First-principles data

formula & case & theory & remark & In 1s BE shift (initial state only) vs. mean In BE of the defect-free film [eV] & initial-state indium 1s core-electron binding energy minus that of the same atom without the defect [eV] \\
\hline
amorphous In$_{2}$O$_{3}$ (a-In$_{2}$O$_{3}$) & In atom (bonded to 4 O; to 5 O without the defect; 3.07 Å from the defect) at interstitial H (charge -1; as a hydroxyl; nearest metals In at 2.5 Å, In at 2.7 Å, In at 2.9 Å, In at 2.9 Å and In at 3.1 Å) & DFT (r2SCAN) & not checked against measurements; a learned potential made the glass; the structure isn't a minimum in HSE06; it may ionize in a larger cell; metals trap two of the electrons, and in HSE06 such forms are almost never as stable as charge +1; without the cell's charged background, about 0.2 eV higher per unit of positive charge; with the core hole its sign may differ & 0.29 & 0.42 \\